Simulation summary

crystal	symmetry	case	functional	remark	result
(001) Bi2S6O21 surface	#2	terminated by O over O and S, from the bulk band edges	DFT-HSE06	-	electron affinity 4.4 eV
CdSiAsP	#24	P vacancy defect, in the growth that favours it most	r2SCAN with HSE06 band edges	further charges may be stable	formation energy with Fermi level in mid gap 2.23 eV